Computed values

Calculations on Fe2OCl4·4H2O (space group P-42m) with r2SCAN+U+rVV10 yield a largest atomic moment of 3.64 μB, a magnetisation of 0.00 T and a lead of parallel spins over the best other order of -189 meV per magnetic atom. With r²SCAN, we obtain for Mo2Ti2N3 (space group R-3m) a magnetic moment of 0.0 μB per atom. With r2SCAN, harmonic, we obtain for CsBaSF (space group P4/nmm) a lowest optical phonon at Γ (negative if imaginary) by r2SCAN of 29 cm⁻¹, a highest phonon at Γ without the LO shift by r2SCAN of 225 cm⁻¹, a lowest phonon among the waves that double the cell (negative if imaginary) by r2SCAN of 17 cm⁻¹, a most imaginary phonon (negative, or 0 if there is none) by r2SCAN of 0 cm⁻¹, a top of the phonon spectrum by r2SCAN of 256 cm⁻¹ and a mean phonon frequency by r2SCAN of 112 cm⁻¹. Calculations on Pt2PdCl6 (space group P-1) with r2SCAN+rVV10 yield a volume of 23 Å³ per atom. Experimentally, CaSe (Fm-3m) has a formation enthalpy of -88 kcal/mol (298 K). With r2SCAN+rVV10, we obtain for rocksalt calcium selenide (space group Fm-3m) a formation energy of -2.3 eV per atom. Calculations on α″-Fe8N with r²SCAN yield a volume of 11 Å³ per atom. Calculations on V2FeSe4 (space group I-4m2) with r2SCAN+rVV10 yield a magnetic moment of 0.0 μB per atom. With r2SCAN+U, we obtain for Cs2V2Br5F (space group Amm2) a magnetic moment of 0.0 μB per atom. With HSE, we obtain for Hf3Te2S2Br4 (space group C2/m) a theoretical least direct gap of 0.59 eV. Calculations on ZrGeF6 (space group Fm-3m) with HSE yield a theoretical least direct gap of 6.02 eV and a density of 2.98 g/cm³. With r²SCAN, we obtain for TlSbO3 (space group P-31c) a density of 6.79 g/cm³ and a cohesive energy of 4.03 eV/atom. Calculations on ZrAl3-type TlPd3 with r²SCAN yield a bulk modulus of 150 GPa.